First-principles data

| Formula | Space group | Method | Result |
|---|---|---|---|
| NiIn2S4 | Imma | r2SCAN+rVV10 | average volume per atom 20.7 Å^3/atom |
| Li2FeO4 | I-42d, tetragonal | DFT-PBE | magnetization M 0.00 μB/atom |
| Rb2CuMnBr6 | P4/mnc, tetragonal | r2SCAN+U+rVV10 | magnetization M 0.40 μB/atom |
| KPbSb | P63mc, hexagonal | DFT-HSE06 | calculated band gap 0.63 eV |
| FeSnO3(OH) | Pmc21, orthorhombic | r2SCAN+U | mass density 5.25 g/cm3; decomposition energy ΔE_d (compound minus competing phases) 87 meV per atom |
| LiBeAs | P63mc | DFT-HSE06 | calculated band gap 1.95 eV |
| Li2CrN2 | P-4m2, tetragonal | DFT-r2SCAN | calculated band gap 0.00 eV |
| Rh4Cu2P3 | I4/mmm, tetragonal | DFT-r2SCAN | magnetization M 0.00 μB/atom |
| CsFeO2 | Fd-3m | r2SCAN+U | mass density 4.71 g/cm3; decomposition energy ΔE_d (compound minus competing phases) 23 meV per atom |
| TbCoBeSi | Cmcm, orthorhombic | DFT-PBE | mass density 6.93 g/cm3; decomposition energy ΔE_d (compound minus competing phases) 125 meV per atom; N(E_F) 0.45 per eV per atom |
| LiCo3C | Pm-3m, cubic | DFT-r2SCAN | largest local moment 1.55 μB; magnetisation μ_0M 1.00 T; absolute value of the spin polarization at E_F 32 %; magnetic energy difference ΔE = E_other − E_FM (lowest-energy other order) 7.3 meV per magnetic atom |
| Sr3PtCu2As3 | P-62m, hexagonal | r2SCAN+rVV10 | shear modulus of elasticity 42.5 GPa; E-modulus 107 GPa |
| Na2Y2Sb2O | I4/mmm | r2SCAN+rVV10 | magnetization M 0.00 μB/atom |
| NaFeS2 | I-42d, tetragonal | DFT-PBEsol | E_form -0.67 eV atom⁻¹ |
| KLi2WO3F3 | Immm | r2SCAN+rVV10 | incompressibility 55 GPa |
| EuHI | P4/nmm | r2SCAN+rVV10 | mass density 6.30 g/cm3; decomposition energy ΔE_d (compound minus competing phases) -39 meV per atom; E_coh per atom 3.41 eV atom⁻¹ |